Calculated properties

| Crystal | Space group | Case | Theory | Remark | Result |
|---|---|---|---|---|---|
| cubic Mo | Im-3m, no. 229 | brittle cleavage along a (100) sheet of Sn solutes occupying Mo lattice sites, 2.52 Sn atoms/nm² (1 per 4 primitive surface cells), charge-neutral supercell, cleaved between atomic layers 1.58 Å apart | DFT (r2SCAN) | r2SCAN probably overstates the clean faces' magnetism | unrelaxed separation energy at an opening displacement of 0.25 Å 0.408 J m-2; unrelaxed separation energy at an opening displacement of 0.45 Å 1.048 J m-2; unrelaxed separation energy at an opening displacement of 0.65 Å 1.781 J m-2; unrelaxed separation energy at an opening displacement of 0.9 Å 2.683 J m-2; unrelaxed separation energy at an opening displacement of 1.4 Å 4.152 J m-2; unrelaxed separation energy at an opening displacement of 2.2 Å 5.477 J m-2 |
| Rh | Fm-3m | cleavage through a sheet of interstitial O in the (111) plane, 4.0 O per nm² or 1 per 4 primitive cells of the plane, neutral cell, cut between atomic planes 2.19 Å apart | DFT (r2SCAN) | r2SCAN probably overstates the clean faces' magnetism | unrelaxed separation energy at an opening displacement of 2.2 Å 2.887 J m-2; decohesion energy for complete rigid separation 3.051 J m-2 |
| Cu | Fm-3m | cleavage through a sheet of In on Cu sites in the (111) plane, 6.03 In per nm² or 1 per 3 primitive cells of the plane, neutral cell, cut between atomic planes 2.06 Å apart | DFT (r2SCAN) | - | unrelaxed separation energy at an opening displacement of 0.25 Å 0.208 J m-2; unrelaxed separation energy at an opening displacement of 0.45 Å 0.514 J m-2; unrelaxed separation energy at an opening displacement of 0.65 Å 0.831 J m-2; unrelaxed separation energy at an opening displacement of 0.9 Å 1.186 J m-2; unrelaxed separation energy at an opening displacement of 1.4 Å 1.695 J m-2; unrelaxed separation energy at an opening displacement of 2.2 Å 2.073 J m-2 |
| hexagonal Co | P6_3/mmc, no. 194 | brittle cleavage along a (0001) sheet of Ca solutes occupying Co lattice sites, 4.78 Ca atoms/nm² (1 per 4 primitive surface cells), charge-neutral supercell, cleaved between atomic layers 1.98 Å apart | DFT-PBEsol | - | unrelaxed separation energy at an opening displacement of 2.2 Å 3.897 J m-2; decohesion energy for complete rigid separation 4.277 J m-2 |